Computed values

compound & symmetry & system & method & remark & result \\
\hline
orthorhombic AlVO$_4$ (aluminum orthovanadate) & Cmcm & valence-band holes & r2SCAN + SOC & - & peak τ-scaled power factor σS²/τ at room temperature 8.0 ×10¹⁰ W/(m K² s); peak τ-scaled power factor σS²/τ at 600 K 21 ×10¹⁰ W/(m K² s); peak τ-scaled power factor σS²/τ at 900 K 31 ×10¹⁰ W/(m K² s) \\
CrB-type strontium monosilicide & Cmcm & valence-band holes & r2SCAN + SOC & The undoped crystal's own electrons and holes change the coefficient by 10 μV/K or more up to 10²¹ per cm³ at 300 K, up to 10²¹ at 600 K and up to 10²¹ at 900 K, and the second set's often at heavier doping and lower temperature too. Those values, of which some even have their sign reversed, hang on the overlap, and on giving electrons and holes the same relaxation time. r2SCAN can close a real gap & S (900 K, doping 1e+18 cm⁻³) -9 μV/K; S (900 K, doping 1e+19 cm⁻³) -9 μV/K; S (900 K, doping 1e+20 cm⁻³) -8 μV/K; S (900 K, doping 1e+21 cm⁻³) -3 μV/K \\
tetragonal NaAgF$_4$ & I4/mcm & evaluated at temperature T = 300 K & r2SCAN meta-GGA & - & intragrain lattice thermal conductivity along a for a grain size of 100 nm 1.5 W m-1 K-1; κ$_L$ along b in a single 100 nm grain 1.5 W m-1 K-1; lattice contribution to the thermal conductivity along c within one grain of size 100 nm 1.4 W m-1 K-1 \\
orthorhombic CaTm$_2$S$_4$ & Pnma & evaluated at temperature T = 600 K & r2SCAN meta-GGA & - & intragrain lattice thermal conductivity along a for a grain size of 100 nm 1.1 W m-1 K-1; κ$_L$ along b in a single 100 nm grain 2.2 W m-1 K-1; lattice contribution to the thermal conductivity along c within one grain of size 100 nm 0.97 W m-1 K-1 \\